Calculated properties

Task: estimate the DFT-PBEsol result for Au2GeSe3 (#9).
Answer: hole effective mass m_h* harmonically averaged over directions 0.626 m_0

Task: estimate the r2SCAN+rVV10 result for Sr2Ag2PSb (P-6m2) (at 2 GPa) (remark: doubtful: the gap is so narrow that the bands may be crossed or inverted).
Answer: calculated smallest direct gap 0.030 eV

Q: What does AM05 give for Ni3AgSn3 (#8)?
A: The calculated E_g is 0.00 eV.

Task: estimate the DFT-HSE06 result for Mg5HgSTe5 (Pmm2).
Answer: density 4.322 g/cc, average nearest-neighbor distance ⟨d_NN⟩ 2.722 angstrom, cell length a 4.515 angstrom, cell length b 4.515 angstrom, lattice constant c 18.70 angstrom and average distance from the Mg site to its 4 nearest neighbors 2.732 angstrom

Q: What does WC give for θ-Al2O3 (C2/m) (+2.25% shear strain between [100] and [010])?
A: The hole effective mass m_h* harmonically averaged over directions is 3.797 m_0, the elastic strain energy is 1.696 meV per atom and the τ is 2.558 GPa.

Q: What does MS-B86bl give for CaRuFeP2 (#119)?
A: The electronic DOS in a window of about ±0.2 eV centered on the Fermi energy is 0.349 states/eV per atom.

Task: estimate the DFT-r2SCAN result for SrLaRu2Ge2 (P4mm) (+4.5% shear strain between [100] and [001]).
Answer: electronic DOS in a window of about ±0.2 eV centered on the Fermi energy 0.686 states/eV per atom, elastic strain energy 3.552 meV per atom and τ 1.094 GPa

Task: estimate the DFT-PBEsol result for Co2NiAg (#11).
Answer: electronic DOS in a window of about ±0.2 eV centered on the Fermi energy 1.067 states/eV per atom, spin polarisation near the Fermi level -69.57 %, Voigt–Reuss–Hill shear modulus 74.33 GPa, Young's modulus E in the Hill approximation 196.5 GPa, highest spin moment of any atom 1.734 μ_B and ν (Hill average) 0.322